{"compound": "hexagonal CrIr5", "space_group": "P-62m, hexagonal", "system": "(10-10) surface plane, t_film = 12.2 Å", "method": "SevenNet-l3i5 (machine-learned potential)", "surface energy [J/m2]": 3.16}
{"compound": "chalcopyrite AgInTe2", "system": "point defect Pt_{In}, 1/8 substitution", "method": "DFT (r2SCAN)", "lattice constant a [Å]": 6.501, "lattice constant c [Å]": 12.62, "mean distance from the doped site to its 4 nearest neighbours [Å]": 2.606, "change in volume per atom [%]": -2.252}
{"compound": "tetragonal Ti2Ag", "space_group": "I4/mmm, tetragonal", "system": "point defect Sb_{Ag}, 1/9 substitution", "method": "hybrid DFT (HSE06)", "substitution energy [eV]": -0.82}
{"compound": "trigonal Co5Ni3Ag2", "space_group": "P3m1, trigonal", "system": "point defect Cd_{Ag} (next to 6 Ag, 3 Co and 3 Ni), 12.5% Cd doping", "method": "DFT (r2SCAN)", "density of states within about 0.4 eV of the Fermi level [states/eV per atom]": 0.769, "spin polarisation near the Fermi level [%]": -62.92, "net spin moment of the cell [μB]": 43.12, "largest spin moment on one atom [μB]": 1.894}
{"compound": "monoclinic MgZn2O3", "space_group": "Pm, monoclinic", "system": "point defect Hg_{Zn} (site 4 of 4), 1/16 substitution", "method": "r²SCAN+SOC", "remark": "doubtful: it includes the strain energy of another functional's geometry", "substitution energy [eV]": 3.01}
{"compound": "Cs3RhF6", "space_group": "R-3", "system": "neutral Rh interstitial, 30-atom cell", "method": "BLYP", "net spin moment of the cell [μB]": 1, "largest spin moment on one atom [μB]": 0.776}
{"compound": "MgCo3Al2", "system": "(110) film, ~8 Å thick, outermost Al replaced by In", "method": "DFT (r2SCAN)", "remark": "doubtful", "work function [eV]": 3.76}
{"compound": "monoclinic MgHgSe2", "space_group": "Cm, monoclinic", "system": "(010) surface plane, t_film = 10.7 Å", "method": "hybrid DFT (HSE06)", "ionization energy [eV]": 6.32}